First-principles data

At the r2SCAN level, substitutional Ru on the vanadium site (Ru_V) in CV2 [P-3m1] (1 in 18) shows an a-axis lattice constant of 2.886 Å, a c-axis length of 4.483 Å, a mean dopant-site bond length (CN = 3) of 2.070 Å and a relative change in volume per atom of 0.207 %. According to HSE06, SrZrPI [R3m] (remark: doubtful: the average over energy may be far from the value at the Fermi level itself, and can even change the other way) has a DOS within ~0.4 eV of EF of 0.432 states/eV per atom. According to PBEsol, a (11-20) slab of CoNiCuAl2 [P3m1] (7.8 Å film) has a surface formation energy of 1.80 J m-2. According to PBEsol, a neutral Ir-on-La antisite (4-fold site) in La3IrAu [Cmcm] (30-atom cell, from the pure elements) has an energy of formation of 2.58 eV. According to PBEsol, a (100) slab of Hf2WTiO8 [Cmm2] (10.0 Å film) has a net magnetization of 0.16 μB/atom. At the r2SCAN level, a (110) slab of In2Ti2O7 [C2/m] (5.2 Å film) shows an ionization energy of 7.39 eV. At the r2SCAN level, a neutral Y vacancy (site 4 of 4) in Y8C4Bi [C2/m] (26-atom cell) shows an average nearest-neighbor outward relaxation at the defect site of 0.188 Å and a maximum atomic displacement in the host lattice of 0.316 Å. At the vdW-DF2 level, the neutral H interstitial (H_i) in BaPt3Cu2 [P6/mmm] (36-atom cell, from the pure elements) (remark: doubtful: it includes the strain energy of another functional's geometry) shows an energy of formation of 0.79 eV. According to optB86b-vdW, a nanosheet of Sb2Te5 [C2/m] (3 layers) has an EA of 4.61 eV. At the r2SCAN level, substitutional Ca on the Au site (Ca_Au) in Nb3Au2 [I4/mmm] (1 in 10) shows a substitutional energy of 1.19 eV. At the LDA level, substitutional In on the Si site (In_Si) in D88 Zr5Si3 (1 in 12) (remark: doubtful: it includes the strain energy of another functional's geometry) shows a substitutional energy of 1.78 eV. According to SOGGA, a neutral Ta vacancy defect (Vac_Ta) (site 2 of 2) in Ta2Nb2MoSe10 [R3m] (45-atom cell) has a DOS within ~0.4 eV of EF of 0.571 states/eV per atom. According to HSEsol+SOC, the (11-20) surface of Ta3TiC2Sn2 [P3m1] (4.8 Å film) (remark: doubtful: it includes the strain energy of another functional's geometry) has a surface formation energy of 2.32 J m-2. According to vdW-DF3-opt1, the (110) surface of Ti3AuAl2 [P4/mmm] (6.0 Å film) has a DOS within ~0.2 eV of EF of 1.213 states/eV per atom. At the SevenNet-0 (machine-learned potential) level, Be substituting for Si in A15 V3Si [Pm-3n] (1 in 8) shows a substitutional energy of 1.74 eV. According to r2SCAN+SOC, In substituting for Cd in Cs2MgCdP2 [P-4m2] (1 in 8) has a substitutional energy of 0.71 eV. At the r2SCAN level, Ta12MoW5 [P-1] (close pair) shows a DOS within ~0.4 eV of EF of 0.919 states/eV per atom and a defect–defect interaction energy (negative if attractive) of 0.002 eV. At the PBEsol level, substitutional Mn on the Ni site (Mn_Ni) (4-fold site) in CuCo3Ni2S8 [R3m] (1 in 4) shows a DOS within ~0.4 eV of EF of 0.488 states/eV per atom, a spin polarization near EF of -0.07 %, a total spin moment ms of the cell of 2.071 Bohr magnetons and a largest atomic spin magnetic moment of 2.354 Bohr magnetons. At the r2SCAN level, Au substituting for Cu in Ti3Co2Cu3 [P-62m] (1 in 9) shows an a-axis lattice constant of 6.580 Å, a c-axis length of 2.857 Å, a mean dopant-site bond length (CN = 12) of 2.767 Å and a relative change in volume per atom of 1.407 %. At the SOGGA11 level, a neutral La vacancy in MgLaAu4Zn2 [R-3m] (32-atom cell) shows a DOS within ~0.4 eV of EF of 0.416 states/eV per atom. At the PBEsol level, the neutral B interstitial (B_i) in CoPd8 [I4/mmm] (27-atom cell) (remark: doubtful) shows a spin polarization near EF of -36.93 % and a total spin moment ms of the cell of 11.3 Bohr magnetons. At the HSE06 level, substitutional Ga on the Al site (Ga_Al) in Zr2ZnAl [I4/mmm] (1 in 8) shows a DOS within ~0.4 eV of EF of 0.597 states/eV per atom. At the SOGGA level, the (110) surface of MnFePtNi3 [P4mm] (7.4 Å film) shows a theoretical bandgap of 0.00 eV. At the PBEsol level, ordered Hf0.5Zr0.5V2 [F-43m] shows an a-axis lattice constant of 7.236 Å. At the BEEF-vdW level, a (100) slab of TiCo5 [Cmmm] (5.2 Å film) (remark: doubtful) shows a work function φ of 4.56 eV. According to DD-r2SCANH, Mg4Zn4S7Se [Pm] has a theoretical largest Eg near the Fermi energy of 4.093 eV and a theoretical highest occupied to lowest unoccupied eigenvalue gap of 4.093 eV. At the BEEF-vdW level, Hg2GeSiP4 [I-4] shows a ΔHf of 0.06 eV per atom. According to HSE06, TlHBr2 [I4/mcm] has a theoretical bandgap of 3.44 eV. According to PET-MAD-S 1.6 (machine-learned potential), Cu4In4Se5S3 [Imm2] has a GH of 22.41 GPa, a Young's modulus (Voigt–Reuss–Hill average) of 60.05 GPa, a maximum zone-centre vibrational frequency of the computational cell of 293.6 cm-1, a formation energy referenced to the P-4m2 phases of CuInS2 and CuInSe2 of 6.651 meV/atom, a Poisson's ratio νH in the Hill approximation of 0.340 and a polycrystalline P-wave velocity of 4.144 km/s. According to r2SCAN+rVV10+SOC, Rb2CaBr4 [C2/m] has a theoretical smallest direct gap of 4.618 eV. According to HSEsol, a (101) slab of SrLa3Zn2 [P4/mmm] (10.9 Å film) has a work function φ of 3.05 eV. According to LDA, a (100) slab of ordered Ga0.5Al0.5P [C2/m] (19.3 Å film) has an ionization energy of 4.89 eV.